Calculated properties

r2SCAN meta-GGA run on titanium monocarbide (space group Fm-3m, #225), Arᵢ migration, kick-out configuration with Ar in place of C at the energy minimum, taken at the highest saddle for 3D migration, with 3 Ti and 4 C around Ar and host C away from the lattice positions finished: closest Ar-Ti contact = 2.09 angstrom, closest Ar-C contact = 2.55 angstrom, distance from Ar to the nearest ideal C lattice site (vacant) = 1.35 angstrom, Ar hop length = 2.57 angstrom